{"compound": "PtNiGeSi", "space_group": "Pmc21", "system": "(110) surface, 9.1 Å film", "method": "MACE-MPA-0 (machine-learned potential)", "surface energy per unit area [J m-2]": 1.02}